Calculated properties

| Compound | System | Theory | Remark | Stable defect charge state q from VBM to CBM of Si [e] |
|---|---|---|---|---|
| oxygen vacancy near the SiO2/Si(110) interface | a-SiO2 side, 5.1 Å from interface 1, site with 2 Si nearest neighbors | DFT-HSE06 | one site in one model; shallow levels aren't counted | 0.00 |
| V_O–F complex near the Si(001)/HfO2 interface | 2.7 Å into amorphous HfO2 from interface 1, the upper Si(001) face against HfO2 | HISS | one site in one model; shallow levels aren't counted; a nearby site is lower; a lower state of another sort isn't counted | 1 |
| interstitial Si near the interface of HfO2/SiO2 on Si(001) | 1.7 Å into the amorphous SiO2 from interface 2, the first interface of SiO2 with HfO2, bonded to 2 O at charge +2, bonded to 3 O + 1 Si at charge 0 | DFT-r2SCAN | one site in one model; shallow levels aren't counted; includes a wider rearrangement of the stack | 2 |
| interstitial hydrogen near the interface between Si3N4 and Si(111) | d = 0.9 Å from interface 1 into a-Si3N4, bonding: 1 N (q = +1), 1 N (q = -1) | DFT-HSE06 | one site in one model; shallow levels aren't counted | 1 |
| interstitial O near the interface of Hf0.5Zr0.5O2/SiO2 on Si(001) | 2.8 Å into the amorphous Hf0.5Zr0.5O2 from interface 2, the first interface of SiO2 with Hf0.5Zr0.5O2, bonded to 2 Hf + 1 Zr at charge -2 | HISS | one site in one model; shallow levels aren't counted; the defect moves or rebonds away from this site | -2 |
| an O vacancy near the interface of Al2O3/SiO2 on Si(001) | 1.4 Å into the amorphous SiO2 from interface 4, the lower (001) face of Si against SiO2, at a site bonded to 2 Si | TASK | one site in one model; shallow levels aren't counted | 0.00 |
| a regular Si-Si bond with added S near the interface of Si4O5N2 on Si(001) | 0.1 Å into the amorphous Si4O5N2 from interface 2 | DFT-HSE06 | one site in one model; shallow levels aren't counted; the passivant doesn't stay bonded at the defect; includes a wider rearrangement of the stack | 0.00 |
| O_i near the interfaces of the ZrO2/SiO2/Si(001) stack | 1.5 Å into the amorphous SiO2 from interface 3, the second interface of SiO2 with ZrO2, bonded to 1 O + 1 Si at charge 0, bonded to 2 Si at charge -2 | TASK | one site in one model; shallow levels aren't counted | -2 |